We ran r2SCAN+D3(BJ) on Al substituting for C in CuC2N3 (Cmcm) (1 in 12) and found that its substitution energy E_sub is -0.18 eV.

We ran vdW-DF-C09 on S on the Se site (S_Se) in RbPt2Se3 (R-3m, No. 166) (on 1 of 12 sublattice sites) (remark: doubtful: it includes the strain energy of another functional's geometry) and found that its substitution energy E_sub is -0.53 eV.